Calculated properties

Task: estimate the RPBE ΔSCF on r2SCAN+rVV10 geometries result for a surface Ni atom (bonded to H and 9 Ni, and to C of the adsorbate; level with the adsorbate-free surface's top heavy atom; one of 2 alike) beside the adsorbed product of the step ZnEt2 → ZnEt* + Et* on clean Ni(111) (adsorbate coverage of 1.20 per nm²) (remark: its lab check passed, but had no case like this; its calibration, in a metal, may not carry over; the product may have lower forms; about the mean of a spin-split line).
Answer: core-level Ni 2p3/2 binding energy (from the Fermi level, calibrated to one measured line) 851.91 eV